Compound, Space group, System, Method, Remark, Result
TiMo3C2N2, P-6m2, -, rMS-RPBEl, -, DOS within ~0.4 eV of EF 0.512 states/eV per atom
Cu2CdSiS2Se2, Fmm2, "(110) facet, 8.3 Å thick", r2SCAN, -, calculated band-gap energy 0.53 eV
Pb2SnMgTeS3, P-1, -, PBEsol, doubtful: the cell and its end members may not have kept one structure, enthalpy of mixing ΔH_mix from the C2/m end members Pb2SnMgTe4 and Pb2SnMgS4 47.37 meV/atom
Sr2Pd2Ga, C2/c, "(100) surface, 9.8 Å film", HSE06, -, DOS within ~0.2 eV of EF 0.414 states/eV per atom